DFT results

Crystal, Space group, Case, Theory, Remark, Result
TaSbO5, "Pm, No. 6", +1.6% biaxial strain in the (100) plane, GLLB-SC, -, m_e* 0.53 m0
Ge3Si3N8, "Pm, No. 6", -2.25% uniaxial strain along [010], GGA-PBEsol, -, largest Si–ligand distance in the first coordination shell 1.758 angstrom; average Poisson strain 0.449 %
NiCoFe2, "P4/mmm, No. 123", -, GGA-PBEsol, -, formation energy from the elements 0.01 eV/atom
AlScTe2H2, "Pmm2, No. 25", at 4 GPa, GGA-PBEsol, -, density of states within about 0.2 eV of the Fermi energy 0.196 states/eV per atom
AlP2N3, P-6m2, -, LDA, doubtful: it includes the strain energy of another functional's geometry, formation energy from the elements -0.30 eV/atom
MnNbC, "Pnc2, No. 30", "+3.6% uniaxial strain along [001], other dimensions held", GGA-PBEsol, -, calculated bandgap 0.00 eV
Mo2W5, "C2/m, No. 12", -1.6% biaxial strain in the (010) plane, EAM (force field), -, average volume per atom 15.6 Å^3/atom
LiNa2S3, "Amm2, No. 38", -2% biaxial strain in the (001) plane, GGA-PBEsol, -, a 5.053 angstrom; lattice parameter b 12.48 angstrom; lattice parameter c 7.427 angstrom; density 2.114 g/cm³; ⟨d_NN⟩ 2.431 angstrom; minimum first-shell coordination distance d_min of S 2.130 angstrom